{"formula": "In₄AlAs₅", "sg": "Cm", "case": "neutral lithium interstitial, 30-atom cell, from the pure elements", "xc": "PBEsol+D3(BJ)", "remark": "doubtful: it includes the strain energy of another functional's geometry", "formation enthalpy [eV]": -0.3}
{"formula": "ZrTi₂AgN", "sg": "P4/mmm", "case": "neutral missing titanium atom, 30-atom cell, from the pure elements", "xc": "HSE", "remark": "doubtful: it includes the strain energy of another functional's geometry", "formation enthalpy [eV]": 2.3}
{"formula": "MgZnGe₃O₈", "sg": "Cm", "case": "neutral missing germanium atom (site 1 of 2), 26-atom cell, from the pure elements", "xc": "HSE", "remark": "doubtful: it includes the strain energy of another functional's geometry", "formation enthalpy [eV]": 11.0}
{"formula": "CaLa₆Te₈", "sg": "I4/mmm", "case": "neutral missing lanthanum atom, 30-atom cell, from the pure elements", "xc": "GGA-PBEsol", "formation enthalpy [eV]": 2.6}
{"formula": "Ir₂Zn₂Ga", "sg": "P4/mbm", "case": "neutral iridium antisite on the gallium site, 30-atom cell, from the pure elements", "xc": "OFR2", "remark": "doubtful: it includes the strain energy of another functional's geometry", "formation enthalpy [eV]": 2.2}
{"formula": "Hf₂GeAs₃", "sg": "P4̄m2", "case": "neutral missing arsenic atom (5-fold site), 24-atom cell, from the pure elements", "xc": "r²SCAN", "formation enthalpy [eV]": 2.3}
{"formula": "TaW₂Mo", "sg": "P4mm", "case": "neutral molybdenum antisite on the tungsten site (14-fold site), 32-atom cell, from the pure elements", "xc": "r²SCAN", "formation enthalpy [eV]": -0.1}
{"formula": "Th3P4-type La₃Te₄", "case": "neutral argon interstitial, 28-atom cell, Te-rich", "xc": "r2SCAN+SOC", "remark": "doubtful: it includes the strain energy of another functional's geometry", "formation enthalpy [eV]": 4.1}
{"formula": "Sn2WMo2S10", "sg": "P1", "case": "neutral S-on-Mo antisite, 30-atom cell, from the pure elements", "xc": "rVV10", "formation enthalpy [eV]": 4.2}
{"formula": "Y4In2O", "sg": "I4/mmm", "case": "neutral Y-on-In antisite, 35-atom cell, from the pure elements", "xc": "GGA-PBEsol", "formation enthalpy [eV]": 3.0}
{"formula": "ScV₂AlO₆", "sg": "R3", "case": "neutral missing oxygen atom (site 2 of 2), 40-atom cell, from the pure elements", "xc": "GGA-PBEsol", "formation enthalpy [eV]": 6.0}
{"formula": "Y₆AsSe₅", "sg": "C2/m", "case": "neutral oxygen interstitial, 36-atom cell, from the pure elements", "xc": "MACE-MPA-0 (machine-learned potential)", "formation enthalpy [eV]": -4.0}